Calculations on a 2D form of monoclinic WSSe (C2/m, monoclinic) (1 layer) with DFT (LDA) yield an E_vac − E_VBM of 5.60 eV. Calculations on a 2D form of monoclinic NbS₂Cl₂ (C2/m, monoclinic) (1 layer) with DFT (LDA) yield an E_vac − E_VBM of 5.84 eV. Calculations on a (112̄0)-oriented surface of rhombohedral InGaS₃ (R3c, rhombohedral) (12.7 Å film) with HSE06@PBE yield an E_vac − E_VBM of 7.30 eV. With HSE06@PBE, we obtain for a (101̄0)-oriented surface of hexagonal Ga₃PAs₂ (P6₃mc, hexagonal) (3.4 Å film) an E_vac − E_VBM of 5.73 eV. With HSE06@PBE, we obtain for the (10-10) surface of Al6SbAs5 (P31m) (12.2 Å film) an E_vac − E_VBM of 5.60 eV. Calculations on a 2D form of SnPt₂S₂Te₂Se₂ with DFT-PBEsol yield an E_vac − E_VBM of 5.56 eV. With DFT-HSE06, we obtain for a 2D form of Mo₄SeS₃Te₄ (remark: doubtful) an E_vac − E_VBM of 4.88 eV. With DFT-PBE, we obtain for a (112̄0)-oriented surface of rhombohedral GaAlSb₂ (R3m, rhombohedral) (6.6 Å film) an E_vac − E_VBM of 4.75 eV. With DFT-r2SCAN, we obtain for the (11-20) surface of Mg2ZnO3 (P-3m1) (9.0 Å film) an E_vac − E_VBM of 4.94 eV. Experimentally, CsI (Pm-3m) has an ionisation energy of 6.45 eV (photoelectric threshold). Calculations on the (001) surface of CsI (Fm-3m) (15.6 Å film) with DFT (LDA) yield an E_vac − E_VBM of 5.62 eV. With r2SCAN+rVV10, we obtain for a 2D form of rhombohedral WSTe (R3m, rhombohedral) (2 layers) (remark: doubtful) an E_vac − E_VBM of 5.93 eV. With r2SCAN+rVV10, we obtain for the (010) surface of Ga2Al2P3As (Cm) (7.9 Å film) an E_vac − E_VBM of 5.74 eV. Experiment gives the (110) surface of InP (F-43m) an ionisation energy of 5.77 eV (single crystal, (110) face, 1x1 surface). Calculations on a (1 1 0)-oriented surface of zinc blende InP (22.8 Å film) with DFT-PBEsol yield an E_vac − E_VBM of 5.17 eV. Calculations on a (1 1 0)-oriented surface of chalcopyrite CdGeAs₂ (4.2 Å film) with PBEsol+D3(BJ) yield an E_vac − E_VBM of 5.24 eV. With DFT-PBEsol, we obtain for the (010) surface of CdZnO2 (Cm) (6.8 Å film) an E_vac − E_VBM of 5.97 eV. Calculations on a (101̄0)-oriented surface of wurtzite SiGe (P6₃mc, hexagonal) (13.5 Å film, hydrogen-capped) with DFT-r2SCAN yield an E_vac − E_VBM of 4.44 eV. Calculations on the (0001) surface of Li2MnO2 (P-3m1) (20.9 Å film) with PW91 yield an E_vac − E_VBM of 1.65 eV. With RPBE, we obtain for the (110) surface of BN (F-43m) (11.5 Å film) an E_vac − E_VBM of 6.53 eV. With DFT-PBE, we obtain for a (112̄0)-oriented surface of rhombohedral In₅P₂As₃ (R3m, rhombohedral) (6.5 Å film) an E_vac − E_VBM of 5.03 eV. Calculations on a (0 0 1)-oriented surface of B-Ta₂O₅ (C2/c, monoclinic) (13.4 Å film) with DFT-r2SCAN yield an E_vac − E_VBM of 8.75 eV. With PBE+D3(BJ), we obtain for a (112̄0)-oriented surface of trigonal In₂NP (P3m1, trigonal) (3.8 Å film) an E_vac − E_VBM of 5.36 eV. Calculations on a (1 0 0)-oriented surface of tetragonal Sr₂ZrTiO₆ (I4/m, tetragonal) (8.4 Å film) with DFT-r2SCAN yield an E_vac − E_VBM of 6.26 eV. With DFT-HSE06, we obtain for a (112̄0)-oriented surface of R8 Si (R3̄, rhombohedral) (11.7 Å film, hydrogen-capped) an E_vac − E_VBM of 4.83 eV. Calculations on a sheet of PtSSe (P21/m) (2 layers) with PBE+D3(BJ) yield an E_vac − E_VBM of 5.13 eV. In experiments on AlN (P63mc), the ionisation energy is 9.5 eV (air-exposed epitaxial film, unchanged after sputter and anneal, synchrotron ARUPS). Calculations on the (10-10) surface of wurtzite AlN (P63mc) (8.1 Å film) with optB86b-vdW yield an E_vac − E_VBM of 5.78 eV. With DFT (LDA), we obtain for the (0001) surface of GaAlO3 (R-3) (8.8 Å film) an E_vac − E_VBM of 7.03 eV. With HSEsol, we obtain for a (112̄0)-oriented surface of trigonal Hg₂SeTe (P3m1, trigonal) (9.1 Å film) an E_vac − E_VBM of 5.86 eV. With DFT-PBE, we obtain for the (001) surface of Sc4InN5 (I4/m) (6.8 Å film) an E_vac − E_VBM of 3.94 eV. With DFT-HSE06, we obtain for a 2D form of ScSb₃SeTe₅ (remark: doubtful) an E_vac − E_VBM of 5.11 eV. With DFT-PBEsol, we obtain for a (0 1 0)-oriented surface of ferroelectric NaNO₂ (13.7 Å film) an E_vac − E_VBM of 6.25 eV. Calculations on a (112̄0)-oriented surface of trigonal Ga₂AlP₂As (P3m1, trigonal) (5.9 Å film) with DFT-PBEsol yield an E_vac − E_VBM of 5.38 eV. With PBE0@PBE, we obtain for a 2D form of rhombohedral La₂GeBr₂ (R3̄m, rhombohedral) (1 layer) an E_vac − E_VBM of 5.15 eV.